* Zr5Sn3O(0001) surface (P63/mcm): PBEsol γ_surf 1.53 J m-2
* Ba2YTi3O8 (P4/mmm): r²SCAN ρ_calc 5.88 g/cm3, energy relative to the most stable decomposition products 27 meV per atom, cohesive energy of the solid 6.52 eV atom⁻¹, DOS at EF 0.28 per eV per atom
* SrMg7Hg8Zn16Se32 (P-42m): HSEsol net magnetic moment μ 0.00 Bohr magnetons per atom
* ordered InSb0.125As0.875 (F-43m): r2SCAN+rVV10 elongation of the equilibrium morphology 1, equilibrium crystal shape (ECS) flatness 1, area-averaged γ of the equilibrium crystal shape (ECS) 0.669 J m-2, E_form (5 nm NP) -0.172 eV atom⁻¹, equilibrium crystal shape (ECS) sphericity Ψ 0.93
* Zr2V2C3 (C2/m), dilute Sb solute: r²SCAN ΔH_sol(Sb on C site) 4.99 eV, C-site substitutional solution enthalpy of Sb at solute saturation 5.98 eV, ΔV per Sb-for-C substitution 18.4 Å3
* K2WO4 (I4/mmm): HSE06 calculated energy gap 1.63 eV
* Ca2In2O5 (Pnma): HSE06 net magnetic moment μ 0.00 Bohr magnetons per atom
* La5CuBi3 (P63/mcm): PBEsol E_f -0.78 eV atom⁻¹